Computed values

- orthorhombic TiTeS$_2$ (space group Pmn2$_1$): r2SCAN+D3(BJ) (remark: doubtful: the gap is so narrow that the bands may be crossed or inverted) calculated VBM–CBM gap 0.12 eV
- Sr2ZnCdC4N8 (space group Amm2): DFT (PBEsol) m$_e$* 0.96 m_e
- trigonal Cd$_5$SnS$_4$Se$_2$ (space group P$\bar{3}$m1): r2SCAN+rVV10 mean atomic volume 21.5 Å3/atom
- Ti5TaSb2 (space group P-4m2): WC average DOS within approximately ±0.2 eV of the Fermi level 1.557 states/eV per atom
- HfZrTiS6 (space group Cm): r2SCAN+D3(BJ) hole effective mass (harmonic mean over directions) 0.713 m_e, largest normal-mode wavenumber at the simulation cell's Brillouin-zone center 354.6 1/cm
- Pb4Zr3O10 (space group I4/mmm): WC mean atomic volume 14.8 Å3/atom
- monoclinic CaPN (space group P2$_1$/m): DFT (PBEsol) avg. 1NN shell distance (P site) 1.635 Å
- tetragonal LaTiO (lanthanum titanium oxide) (space group P4/nmm): HSE06 hybrid DFT E$_{form}$ -1.87 eV per atom
- monoclinic ordered Hf$_{0.5}$Zr$_{0.5}$Br$_4$ (space group P2): HSE06+D3 lowest optical phonon frequency at Γ (imaginary shown as negative) 22.58 1/cm
- rhombohedral B$_4$PAs$_2$Sb (space group R3m), +1% biaxial (11$\bar{2}$0) strain at constant perpendicular cell length: r2SCAN meta-GGA strain energy 3.142 meV per atom, average in-plane stress (tensile positive) 3.455 GPa
- tetragonal Cd$_2$AgAlTe$_4$ (cadmium silver aluminum telluride) (space group I$\bar{4}$2m), at the lattice parameters of Mg$_2$AgAlTe$_4$: r2SCANh calculated E$_g$ (direct) 1.954 eV
- monoclinic ordered ScBr$_2$I$_{0.5}$Cl$_{0.5}$ (space group Cm): DFT-LDA lowest optical phonon frequency at Γ (imaginary shown as negative) 51.52 1/cm
- half-Heusler ErPtBi: rVV10+U calculated VBM–CBM gap 0.00 eV
- B4NPAs2 (space group P-4m2): PET-OMAD-S (machine-learned potential) lowest optical phonon frequency at Γ (imaginary shown as negative) 51.97 1/cm
- cubic MnRhPtIn intermetallic (space group F$\bar{4}$3m): PET-OMat-S (machine-learned potential) mean atomic volume 16.1 Å3/atom
- trigonal LaCuS$_2$ (lanthanum copper sulfide) (space group P3m1): HSE06 hybrid DFT (remark: without LO-TO splitting) highest-frequency Γ mode without LO–TO splitting 311 1/cm
- trigonal ordered In$_{0.75}$Al$_{0.25}$P$_{0.5}$As$_{0.5}$ (space group P3m1), under uniaxial strain of -3% in the [1$\bar{1}$00] direction: DFT-LDA strain energy 6.312 meV per atom, tension-positive uniaxial stress -2.667 GPa
- MoSi2-type Ti$_2$Pd (space group I4/mmm), under uniaxial strain of -2.25% in the [100] direction: DFT (PBEsol) lowest optical phonon frequency at Γ (imaginary shown as negative) 157.7 1/cm
- tetragonal ordered Mg$_{0.2}$Hg$_{0.8}$Se$_{0.8}$Te$_{0.2}$ (space group I$\bar{4}$m2), ε$_{biax}$ = +3.6% in the (001) plane: HISS+SOC calculated E$_g$ (direct) 0.443 eV, strain energy 11.09 meV per atom, average in-plane stress (tensile positive) 1.698 GPa
- Pb4SiGe3 (space group P3m1): r2SCAN meta-GGA calculated VBM–CBM gap 0.00 eV
- InAlCl6 (space group C2), +1% biaxial strain in the (001) plane, other dimensions held: BEEF-vdW strain energy 0.805 meV per atom, average in-plane stress (tensile positive) 0.704 GPa
- Pd3WS3Se2 (space group Cm): r2SCAN+D3(BJ)+SOC E$_{form}$ -0.14 eV per atom
- trigonal Sr$_3$Ti$_2$ZrO$_9$ (strontium titanium zirconium oxide) (space group P$\bar{3}$m1), ε$_{biax}$ = +2.4% in the (0001) plane: PET-OMAD-S+D3(BJ) (machine-learned potential) mean atomic volume 12.6 Å3/atom
- NaCdAs (space group P-6m2): SCAN calculated VBM–CBM gap 0.00 eV
- tetragonal Hf$_4$PbGeAs$_6$ (space group I$\bar{4}$2m): HISS calculated VBM–CBM gap 0.00 eV
- tetragonal YPt$_2$Cu intermetallic (space group P4/mmm): MS2 mean atomic volume 16.4 Å3/atom
- GaAlB2P4 (space group Pm), -0.8% biaxial strain in the (100) plane: HSE06 hybrid DFT lattice parameter a 6.101 Å, b-axis lattice constant 3.493 Å, lattice constant c 6.203 Å, theoretical density 3.211 g/cc, mean nearest-neighbour distance 2.066 Å, shortest center-to-vertex distance in the P coordination polyhedron 1.956 Å
- LuInSe2 (space group R3m), -1% biaxial strain in the (0001) plane: r2SCAN meta-GGA strain energy 1.486 meV per atom, average in-plane stress (tensile positive) -0.871 GPa
- CsKTe (space group F-43m): WC (remark: doubtful) hole effective mass (harmonic mean over directions) 2.139 m_e
- tetragonal CaZnAgSi$_2$ (calcium zinc silver silicide) (space group I$\bar{4}$m2): DFT (PBEsol) incompressibility 85 GPa
- tetragonal Ba$_2$CrSbSO$_5$ (space group I4mm): WC largest on-site spin moment 2.733 μB
- antiperovskite Ca$_3$SnO (space group Pm$\bar{3}$m), ε$_{biax}$ = +0.75% in the (110) plane: PBEsol+SOC calculated VBM–CBM gap 0.00 eV